formula & case & theory & remark & Zn···O separation of the attacked centre and the leaving atom [angstrom] & Zn···H separation of the attacked centre and the guest molecule's attacking atom [angstrom] & distance between the attacking H of the molecule and the transferred H [angstrom] & d(O_leaving–H_transferred) [angstrom] \\
\hline
amorphous InGaZnO4 & reaction Zn-O + H2 → Zn-H + H-O of one molecule with one Zn-O bond, at one 2.05 Å bond picked for a low transition state, with the attacked Zn bonded to 4 O, and the leaving O to 2 Ga and 2 Zn at angles of 99°, 113° and 126° to the bond, with the molecule beside it, before it reacts & r²SCAN+rVV10 & a learned potential made the glass & 2.06 & 2.46 & 0.76 & 3.31 \\